{"compound": "Rh", "space_group": "Fm-3m", "system": "P trapped at a vacancy, P next to 12 Rh", "method": "r2SCAN+rVV10 on rescaled r2SCAN geometries", "remark": "not checked against measurements; it has a very soft mode at the vacancy, so its vibrations are rough", "energy released when the vacancy captures an interstitial P atom (positive if exothermic, with r²SCAN zero-point correction) [eV]": 3.27}
{"compound": "NiSi (nickel monosilicide)", "space_group": "#62", "system": "P bound to the Si vacancy, P next to 6 Ni and 2 Si", "method": "r2SCAN", "remark": "not checked against measurements", "ZPE-uncorrected E_bind(P_i–vacancy) with attraction taken as positive [eV]": 4.30, "ZPE-corrected binding energy of interstitial phosphorus to the vacancy (positive for attraction) [eV]": 4.30}
{"compound": "Al3Sc (scandium trialuminide)", "space_group": "#221", "system": "P bound to the Al vacancy, P next to 4 Sc and 8 Al", "method": "r2SCAN+rVV10 on rescaled r2SCAN geometries", "remark": "not checked against measurements", "ZPE-uncorrected E_bind(P_i–vacancy) with attraction taken as positive [eV]": 3.13, "energy released when the vacancy captures an interstitial P atom (positive if exothermic, with r²SCAN zero-point correction) [eV]": 3.15}